## monoclinic HfO2 (space group P2_1/c, No. 14), pair made of substitutional calcium on the hafnium site and substitutional zirconium on the hafnium site, charge -1, spin 1/2, about C1 symmetry, nucleus: Hf with 7 O at 2.03 to 2.34 Å, 2.04 Å from the atom with the most spin
r2SCAN on HSE06 geometries results
remark: this charge is never the stable one; the isotropic part lacks core polarization
isotropic ¹⁷⁷Hf hyperfine coupling a: -23.1 MHz
axial ¹⁷⁷Hf hyperfine coupling b (A∥ = a + 2b): -0.98 MHz